Simulation summary

r²SCAN predicts that tetragonal IrCoFe (space group I4mm, no. 107) has a N(E_F) of 0.52 per eV per atom.
r²SCAN gives rhombohedral RuAlSr2O6 (space group R-3m, no. 166) an electron effective mass for density of states calculations of 4.0 m_0, an effective density of states in the conduction band at 300 K of 2e+20 cm^-3, an energy distance to the next-lowest conduction band with the same spin orientation of 0.10 eV, an effective mass (holes) of 4.4 m_0, a hole DOS mass m_dh of 7.1 m_0 and a N_V (300 K) of 4.8e+20 cm^-3.